Simulation summary

r2SCAN on HSE06 geometries predicts that Tc on Ti's site in rutile TiO2 (P42/mnm) (charge 0, spin 3/2, about D2h symmetry, nucleus: Ti with 6 O at 1.93 to 2.00 Å, 2.98 Å from the atom with the most spin, mean of 2 alike) (remark: hardly checked against measurements for such a metal; in a test radical the isotropic part was over 25% off the all-electron value) has an A$_{iso}$(⁴⁷Ti) of -2.79 MHz and a dipolar hyperfine constant T for ⁴⁷Ti (A∥ = a$_{iso}$ + 2T) of -0.15 MHz.